{"formula": "Rh(100) with adsorbed CHCHCCHCHCHCCH", "xc": "rev-vdW-DF2", "shortest C–Rh bond length between adsorbate and surface [Å]": 2.00, "r_max(C–C), adsorbate-internal bonds [Å]": 1.46}